Simulation summary

Formula, Symmetry, System, Functional, Result
Mn₂RuZnN, P4/mmm, -, optB88-vdW, density of states within about 0.4 eV of the Fermi level 0.696 states/eV per atom; largest spin moment on one atom 2.190 μB
MoPt₂Si₃, Pmc2₁, "neutral Pt on the Si site (next to 4 Mo and 2 Pt), cell size N_atoms = 24", LDA, density of states within about 0.4 eV of the Fermi level 0.364 states/eV per atom
Ta₂W₂SSe₇, P3m1, -, MS-B86bl, density of states within about 0.4 eV of the Fermi level 0.354 states/eV per atom
BaMg₇Al₅, Cm, "neutral Al self-interstitial, cell size N_atoms = 26", HSE06, density of states within about 0.4 eV of the Fermi level 0.324 states/eV per atom